Simulation summary

* monoclinic Cu₂OF₂ in No. 12, on the lattice of Sn2OF2: LDA magnetic moment per atom 0.0 Bohr magnetons per atom
* hexagonal CrPI in No. 187: rev-vdW-DF2 magnetic moment per atom 0.8 Bohr magnetons per atom
* ErSi2 in P6/mmm, -2% biaxial strain in the (0001) plane: PBEsol magnetic moment per atom 0.8 Bohr magnetons per atom
* MnO in P42/mmc: PBE (remark: not the ground state) magnetic moment per atom 1.7 Bohr magnetons per atom
* cubic Fe₄C in No. 221, spins ferromagnetic: PBE magnetic moment per atom 1.6 Bohr magnetons per atom
* CrSbS3, sheet, -1.2% biaxial strain in its plane: PBEsol magnetic moment per atom 0.6 Bohr magnetons per atom
* tetragonal Sr₂ZrVO₆ in No. 123, +3% biaxial strain in the (001) plane: PBEsol magnetic moment per atom 0.1 Bohr magnetons per atom
* Fe7Co4Ni3 in P4/mmm: RPBE magnetic moment per atom 2.0 Bohr magnetons per atom
* NiCr2O4 in Fd-3m, +3% biaxial strain in the (001) plane: optB88-vdW magnetic moment per atom 0.6 Bohr magnetons per atom [observed: unstrained NiCr2O4 (spinel, Fd-3m): saturation moment per atom 0.0471 μB]
* orthorhombic RuFe in No. 65: PBE magnetic moment per atom 1.7 Bohr magnetons per atom
* spinel iron chromium sulfide in No. 227, at 4 GPa: r2SCAN magnetic moment per atom 0.3 Bohr magnetons per atom [observed: FeCr2S4 (spinel, Fd-3m) at ambient pressure: saturation moment per atom 0.214 μB]
* Mn2FeNi3 in Pmmm, -2% uniaxial strain along [100]: PBE magnetic moment per atom 1.0 Bohr magnetons per atom
* tetragonal TiCoCuNi in No. 99, on the lattice of TiCoCuAl: PBEsol magnetic moment per atom 0.4 Bohr magnetons per atom
* Cd2Cr4O9F2 in C2/m: PBE+U magnetic moment per atom 0.5 Bohr magnetons per atom
* monoclinic K₃CoV₂O₈ in No. 12: PBE+U magnetic moment per atom 0.3 Bohr magnetons per atom
* orthorhombic NiCdO₄ in No. 38, at 15 GPa: PBE+D3(BJ) magnetic moment per atom 0.0 Bohr magnetons per atom